First-principles data

When FeIn2 [Fddd] is calculated with PBEsol+SOC (remark: not the ground state), the net moment is 0.6 μB/atom.
We ran GGA-PBEsol on Mo2Ru7Co [P3m1] and found that its net moment is 0.0 μB/atom.
We ran r²SCAN on Co3CuAl4 [P3m1] and found that its net moment is 0.6 μB/atom.
When RaMnWO6 [P312] (at 6 GPa) is calculated with BEEF-vdW, the net moment is 0.3 μB/atom.
When Hf2Cr2AlC3 [P6_3/mmc] is calculated with EV93, the net moment is 0.4 μB/atom.
We ran BEEF-vdW on Zr2TiVS8 [P-3m1] (under 1 GPa) and found that its net moment is 0.1 μB/atom.
We ran vdW-DF-cx on VRuMn2 [P4/mmm] (remark: not the ground state) and found that its net moment is 0.7 μB/atom.
We ran OFR2 on Zr2CrWTa4C8 [P-1] ((001) in-plane biaxial strain of +1.5%) and found that its net moment is 0.1 μB/atom.
When Nb3Mn5Co3Zn [P3m1] is calculated with r²SCAN (remark: doubtful), the net moment is 0.2 μB/atom.
We ran BLYP on W2FePt9 [P4/mmm] and found that its net moment is 0.2 μB/atom.
We ran r2SCAN+SOC on Re4Fe2PtCo3 [P4mm] and found that its net moment is 1.0 μB/atom.
When Cs2KVBr6 [Fm-3m] (using the Cs2KVCl6 cell parameters) is calculated with MS2, the net moment is 0.2 μB/atom.
When Fe2NiB [I-4] (+0.5% uniaxial strain along [001]) is calculated with HSE06, the net moment is 1.6 μB/atom.
We ran HSE06 on YNi3Si2 [P6/mmm] (on the lattice of YRh3Si2) and found that its net moment is 0.2 μB/atom.
When Ti3VS3Se5 [P3m1] (+3% axial strain in the [1-100] direction) is calculated with r2SCAN+D3(BJ), the net moment is 0.1 μB/atom.
When Ca2MnS3 [P-3m1] is calculated with LDA+U (remark: not the ground state), the net moment is 0.8 μB/atom.
When PtNi4 [I4/m] ((001) in-plane biaxial strain of +1.6%) is calculated with LDA, the net moment is 0.6 μB/atom.
When MnSi6 [Cmcm] (using the MnAl6 cell parameters) is calculated with GGA-PBEsol, the net moment is 0.2 μB/atom.
When MoMnFeZn [F-43m] ((001) in-plane biaxial strain of -1.5%) is calculated with PBEsol+SOC, the net moment is 0.2 μB/atom.
We ran r²SCAN on MnPtCoAl [F-43m] and found that its net moment is 1.3 μB/atom.
We ran GGA-PBEsol on Ta2MnCuPt12 [I4/mmm] ((001) biaxial strain, ε∥ = +1%, ε⊥ = 0) and found that its net moment is 0.3 μB/atom.
When Zn6MnO8 [Fm-3m] is calculated with LDA, the net moment is 0.2 μB/atom.
We ran GGA-PBEsol on Ti4CoCu8Al3 [P4/mmm] (under 12 GPa) and found that its net moment is 0.2 μB/atom.
We ran r²SCAN on TiTaCo4Ir2 [Pmm2] (remark: doubtful) and found that its net moment is 0.6 μB/atom.